Simulation summary

When Ga3AlMg4S10 in No. 8 is calculated with MACE-MPA-0+D3(BJ) (machine-learned potential), the average volume per atom is 19.8 Å3/atom.
When Ga substituting for Au (next to 10 Au and 2 Sn) in Au5Sn in R32 (2.5% Ga) is calculated with DFT (PBEsol), the unit cell dimension a is 5.089 angstrom, the lattice parameter c is 14.36 angstrom, the mean dopant-site bond length (CN = 12) is 2.925 angstrom and the volumetric strain based on volume per atom is -0.006 %.